Computed values

MnSn(PO4)2 (No. 11) / r2SCAN+U / average electron effective mass: 0.63 m0
Cu2Al2Se3S (No. 5) / r2SCAN+SOC / spin-orbit-induced spin splitting in the valence band: 3 meV / valence-band spin-splitting coefficient α: 0.12 eV Å / spin splitting ΔCB: 0.00 meV / conduction-band spin-splitting coefficient α: 0.06 eV Å
intermetallic Fe5Ni5Cu2 (No. 12) / r²SCAN / shortest Fe–Ni distance: 2.48 angstrom / shortest Ni–Cu distance: 2.50 angstrom
tantalum rhodium selenide (TaRhSe4) (No. 31) / r2SCAN+rVV10 / formation energy relative to the convex hull: 0.0 meV atom⁻¹ / E_coh: 4.95 eV per atom / density: 7.59 g cm⁻³ / formation energy per atom including spin-orbit coupling: -0.786 eV per atom
La3Pt2Ag2Ge4 (Immm) / r²SCAN / cell volume per atom: 22 Å³ per atom
Mg8CuIn2 (Immm) / r²SCAN / L* value: 91 / color coordinate a*: 0.00 / CIELAB yellow-blue coordinate b*: -2 / C* (CIELAB color): 2
Sr2YFeO5 (Cmc21) / HSE06 / calculated Eg^dir: 4.26 eV
intermetallic RhPt4Cu4 (No. 139) / r²SCAN / absorptive part of the interband relative permittivity at 0.5 eV: 142 / absorptive part of the interband relative permittivity at 0.75 eV: 95 / absorptive part of the interband relative permittivity at 1 eV: 61 / absorptive part of the interband relative permittivity at 1.25 eV: 41 / absorptive part of the interband relative permittivity at 1.5 eV: 29 / absorptive part of the interband relative permittivity at 2 eV: 17
strontium manganese cobalt phosphide (SrMnCoP2) (No. 119) / r²SCAN / L* value: 69 / color coordinate a*: -2 / CIELAB yellow-blue coordinate b*: 6 / C* (CIELAB color): 7
FeOTe (Pmma) / r2SCAN+rVV10 / largest sphere-integrated spin magnetisation: 3.41 μ_B
Ti6CoAs2 (P-62m) / r²SCAN (remark: With all its spins parallel, the crystal lies 4.2 meV per spin above this order in r2SCAN, which is far less than in the model. So its spins don't follow the model, and none of these values can be relied on) / paramagnetic Curie–Weiss temperature: -121 K
barium magnesium gold silicide (Ba2MgAu4Si3) (No. 115) / r²SCAN / shortest Au–Si distance: 2.59 angstrom / shortest Mg–Au distance: 2.67 angstrom / shortest Ba–Au distance: 3.44 angstrom
yttrium copper silicide (Y2CuSi) (No. 38) / r²SCAN / ⟨ε2^inter⟩ (800–2500 nm): 27
strontium tin selenide (SrSnSe2) (No. 11) / r2SCAN+rVV10 / cell volume per atom: 29 Å³ per atom
BaAg4Sn (F-43m) / r²SCAN / Bader partial charge averaged over Ba sites: 1.21 e / Bader partial charge averaged over Ag sites: -0.21 e / Bader partial charge averaged over Sn sites: -0.37 e
cesium scandium zirconium selenide (Cs2Sc2ZrSe6) (No. 12) / r2SCAN+rVV10 shifted to the HSE06 gap / calculated absorption onset energy minus bandgap: 0.69 eV / photon energy hν at the 10 per micron onset of direct absorption: 2.62 eV / direct absorption coefficient at 589 nm: 0.00 per μm / theoretical maximum power conversion efficiency of a 0.5 μm thick solar cell from direct absorption: 7.8 %